Task: estimate the AM05 result for orthorhombic PtAuRuTi (Pmmm).
Answer: D(E) averaged from about 0.2 eV below to about 0.2 eV above EF 0.669 states/eV per atom and average electron speed at the Fermi level 3.342 10⁵ m/s

Q: What does SCAN+rVV10 give for tetragonal SnMg2SrSi (I4mm) (remark: doubtful)?
A: The D(E) averaged from about 0.2 eV below to about 0.2 eV above EF is 0.313 states/eV per atom.

Q: What does DFT (r2SCAN) give for cubic CuAgSb (F-43m) (-4.5% (001) biaxial strain)?
A: The D(E) averaged from about 0.2 eV below to about 0.2 eV above EF is 0.336 states/eV per atom, the average electron speed at the Fermi level is 9.445 10⁵ m/s and the average in-plane stress (tensile positive) is -4.375 GPa.

Task: estimate the DFT (LDA) result for FeB-type TiSi (applied [100]–[010] shear of +3.38%).
Answer: D(E) averaged from about 0.2 eV below to about 0.2 eV above EF 0.319 states/eV per atom, ΔE vs. the undeformed cell 8.414 meV/atom and shear stress τ 5.614 GPa

Task: estimate the r2SCAN+D3(BJ) result for YAlSi (Cmcm).
Answer: D(E) averaged from about 0.2 eV below to about 0.2 eV above EF 0.260 states/eV per atom

Q: What does hybrid DFT (HSE06) give for orthorhombic Al2BaSr (Amm2)?
A: The D(E) averaged from about 0.2 eV below to about 0.2 eV above EF is 0.817 states/eV per atom, the average electron speed at the Fermi level is 2.856 10⁵ m/s, the Hill shear modulus is 12.23 GPa, the modulus of elasticity (Hill average) is 31.51 GPa, the Voigt-Reuss-Hill Poisson ratio ν_VRH is 0.288 and the speed of sound (longitudinal, polycrystalline) is 3.604 km s⁻¹.

Q: What does DFT-PBEsol give for Nb3W5 (P4/mmm)?
A: The D(E) averaged from about 0.2 eV below to about 0.2 eV above EF is 0.485 states/eV per atom.

Q: What does DFT (r2SCAN) give for tetragonal MoNbN (P4/nmm)?
A: The D(E) averaged from about 0.2 eV below to about 0.2 eV above EF is 0.292 states/eV per atom, the orientationally averaged unscreened plasma frequency is 5.568 eV, the intraband plasma energy for polarisation parallel to the basal plane is 6.615 eV, the product of resistivity and electron mean free path, averaged over directions is 12.40 10⁻¹⁶ Ω m², the ρλ figure of merit for basal-plane transport is 8.872 10⁻¹⁶ Ω m² and the ρ0 × λ (∥ c) is 60.44 10⁻¹⁶ Ω m².

Q: What does DFT-PBEsol give for Ti4Ru (I4/m) (on the lattice of Zr4Ru)?
A: The D(E) averaged from about 0.2 eV below to about 0.2 eV above EF is 1.685 states/eV per atom.

Q: What does DFT (r2SCAN) give for rhombohedral GaTi2N (R-3m) (20 GPa)?
A: The D(E) averaged from about 0.2 eV below to about 0.2 eV above EF is 0.335 states/eV per atom and the average electron speed at the Fermi level is 4.073 10⁵ m/s.

Task: estimate the DFT (LDA) result for tetragonal SnCuMg2 (P4/mmm) (fixed Mg2AuSn cell).
Answer: D(E) averaged from about 0.2 eV below to about 0.2 eV above EF 0.349 states/eV per atom

Q: What does DFT (LDA) give for tetragonal Ga3Mg (P4/mmm)?
A: The D(E) averaged from about 0.2 eV below to about 0.2 eV above EF is 0.340 states/eV per atom and the average electron speed at the Fermi level is 12.92 10⁵ m/s.

Task: estimate the DFT (r2SCAN) result for tetragonal CuSrGe3 (I4mm).
Answer: D(E) averaged from about 0.2 eV below to about 0.2 eV above EF 0.209 states/eV per atom

Q: What does DFT (r2SCAN) give for orthorhombic SnAg3 (+1.5% [010] uniaxial strain, lateral dimensions fixed)?
A: The D(E) averaged from about 0.2 eV below to about 0.2 eV above EF is 0.253 states/eV per atom, the ΔE vs. the undeformed cell is 1.627 meV/atom and the uniaxial stress σ (positive in tension) is 1.681 GPa.

Task: estimate the r2SCAN+D3(BJ) result for orthorhombic MoTi2NbB4 (Amm2) (fixed NbW2MoB4 cell).
Answer: D(E) averaged from about 0.2 eV below to about 0.2 eV above EF 0.286 states/eV per atom

Task: estimate the DFT-PBEsol result for Sc3Bi2 (R-3m).
Answer: D(E) averaged from about 0.2 eV below to about 0.2 eV above EF 1.075 states/eV per atom

Task: estimate the DFT (LDA) result for hexagonal CuSrSi (P6_3/mmc).
Answer: D(E) averaged from about 0.2 eV below to about 0.2 eV above EF 0.710 states/eV per atom

Q: What does LDA (VWN) give for monoclinic SnTiS3Se (Pm) (8 GPa)?
A: The D(E) averaged from about 0.2 eV below to about 0.2 eV above EF is 0.259 states/eV per atom.

Q: What does DFT-PBEsol give for tetragonal PtPd5 (P4/mmm) (fixed Pd5Ni cell)?
A: The D(E) averaged from about 0.2 eV below to about 0.2 eV above EF is 1.957 states/eV per atom.

Q: What does MS1 give for hexagonal Al6TiHf (P-6m2)?
A: The D(E) averaged from about 0.2 eV below to about 0.2 eV above EF is 0.509 states/eV per atom.

Task: estimate the DFT (r2SCAN) result for hexagonal AuCaAs (P-6m2) (+4.5% uniaxial deformation along [1-100]).
Answer: D(E) averaged from about 0.2 eV below to about 0.2 eV above EF 0.216 states/eV per atom, average electron speed at the Fermi level 4.388 10⁵ m/s, ΔE vs. the undeformed cell 11.36 meV/atom and uniaxial stress σ (positive in tension) 3.458 GPa

Q: What does SOGGA give for orthorhombic Al3Mo2 (Fdd2)?
A: The D(E) averaged from about 0.2 eV below to about 0.2 eV above EF is 0.682 states/eV per atom.

Q: What does hybrid DFT (HSE06) give for YCoNiB2 (I-4m2)?
A: The D(E) averaged from about 0.2 eV below to about 0.2 eV above EF is 0.285 states/eV per atom, the Hill shear modulus is 120.8 GPa, the modulus of elasticity (Hill average) is 287.4 GPa, the c11 is 371.8 GPa, the c12 is 97.47 GPa and the c13 is 88.22 GPa.

Q: What does mBEEF give for tetragonal InNbTi (I4mm) (fixed HfNbIn cell)?
A: The D(E) averaged from about 0.2 eV below to about 0.2 eV above EF is 1.170 states/eV per atom and the average electron speed at the Fermi level is 2.407 10⁵ m/s.